DFT results

Calculations on interstitial H in Ba2SrWO6 (C2/m) (in the growth that favours it most) with r2SCAN with HSE06 band edges yield a formation energy at the VBM for charge state +1 of -2.00 eV, a formation energy at the VBM for charge state 0 of 1.79 eV and a formation energy at the VBM for charge state -1 of 6.03 eV.
Calculations on interstitial H (H_i) in ordered GeSe0.5S0.5 (P21/m, #11) (growth conditions most conducive to defect formation) with r2SCAN+rVV10 with HSE06 band edges yield a formation energy at the VBM for charge state +1 of 0.90 eV, a formation energy at the VBM for charge state 0 of 2.12 eV and a formation energy at the VBM for charge state -1 of 2.38 eV.
Calculations on P on As's site in Zn2Sn2AsP3 (C2) (in the growth that favours it most) with r2SCAN with HSE06 band edges yield a formation energy at the VBM for charge state 0 of -0.04 eV.
Calculations on a Mg substitutional on Na (MgNa) in Na2Ga2GeO6 (C2/m, #12) (growth conditions most conducive to defect formation) with r2SCAN with HSE06 band edges (remark: further charges may be stable) yield a formation energy at the VBM for charge state +1 of -1.96 eV and a formation energy at the VBM for charge state -1 of 8.44 eV.
Calculations on interstitial Ge in MgGe2O5 (P-1) (in the growth that favours it most) with r2SCAN with HSE06 band edges yield a formation energy at the VBM for charge state +4 of -6.59 eV, a formation energy at the VBM for charge state +2 of -0.83 eV, a formation energy at the VBM for charge state +1 of 3.23 eV and a formation energy at the VBM for charge state 0 of 6.18 eV.
With r2SCAN with HSE06 band edges, we obtain for a N substitutional on S (NS) in ordered Cd0.75Zn0.25S (P-43m, #215) (growth conditions most conducive to defect formation) a formation energy at the VBM for charge state +3 of 2.50 eV, a formation energy at the VBM for charge state +2 of 2.69 eV, a formation energy at the VBM for charge state 0 of 3.37 eV and a formation energy at the VBM for charge state -1 of 4.04 eV.
With r2SCAN with HSE06 band edges, we obtain for a Ca-on-Ga antisite (CaGa) in calcium gallium oxide (CaGa2O4) (P21/c, #14) (4e (0.3, 0.1, 0.89), under optimal growth conditions for forming this defect) (remark: further charges may be stable) a formation energy at the VBM for charge state +1 of 1.73 eV, a formation energy at the VBM for charge state 0 of 3.21 eV and a formation energy at the VBM for charge state -1 of 4.57 eV.
With r2SCAN with HSE06 band edges, we obtain for a Ti-on-Sr antisite (TiSr) in strontium titanium oxide (SrTiO3) (R-3c, #167) (growth conditions most conducive to defect formation) (remark: further charges may be stable; By its imaginary polar vibration the perfect crystal would distort at 0 K, and these numbers are for the undistorted form) a formation energy at the VBM for charge state +2 of -4.48 eV and a formation energy at the VBM for charge state +1 of -1.78 eV.